{"formula": "SScSe", "sg": "P-1, #2", "xc": "r2SCAN", "elastic modulus c11 [GPa]": 98.2, "elastic modulus c12 [GPa]": 25.6, "elastic modulus c13 [GPa]": 38.1, "elastic modulus c22 [GPa]": 131, "elastic modulus c23 [GPa]": 30.4, "elastic modulus c33 [GPa]": 110}
{"formula": "Cl5CuMn", "sg": "C2/c, #15", "xc": "r2SCAN+U+rVV10", "energy above the hull (EAH) [meV atom⁻¹]": 58, "ρ [g/cm3]": 3.10}
{"formula": "Sr2GeO4", "sg": "P21/m", "xc": "r2SCAN", "computed E_g [eV]": 4.4}
{"formula": "C32H30N4O10", "sg": "P-1, #2", "xc": "r2SCAN+rVV10", "⟨V_Bader⟩(C) [Å3]": 9.3, "⟨V_Bader⟩(H) [Å3]": 5.2, "⟨V_Bader⟩(O) [Å3]": 17.3, "⟨V_Bader⟩(N) [Å3]": 14.4}
{"formula": "PaBr11", "sg": "P-1", "xc": "r2SCAN+rVV10", "per-atom electron population of the occupied Pa(6d) states": 2.6, "per-atom electron population of the occupied Pa(5f) states": 1.6, "normalized first moment of the occupied Pa 5f projected density of states about the VBM [eV]": -1.06, "per-atom electron population of the occupied Br(4p) states": 5.0, "normalized first moment of the occupied Br 4p projected density of states about the VBM [eV]": -1.69}
{"formula": "Au4LaPd", "sg": "P-6m2, #187", "xc": "r2SCAN", "per-atom electron population of the occupied La(5d) states": 2.0, "E_F-referenced center of mass of the occupied La 5d partial DOS [eV]": -3.29, "per-atom electron population of the occupied La(4f) states": 0.2, "E_F-referenced center of mass of the occupied La 4f partial DOS [eV]": -2.68, "per-atom electron population of the occupied Pd(4d) states": 9.4, "E_F-referenced center of mass of the occupied Pd 4d partial DOS [eV]": -2.80}
{"formula": "H3LiO5S", "sg": "Pna2_1, #33", "xc": "r2SCAN", "energy above the hull (EAH) [meV atom⁻¹]": 10, "cohesive energy (E_coh) [eV per atom]": 4.03, "ρ [g/cm3]": 2.05}
{"formula": "Ag2Cl5Y", "sg": "C2/c, #15", "xc": "r2SCAN+rVV10 shifted to the HSE06 gap", "n at 589 nm along the indicatrix axis 24° from the crystallographic c axis": 1.88, "refractive index n along [010] at λ = 589 nm": 1.92, "RI at 589 nm (vibration direction 44° from a)": 1.93}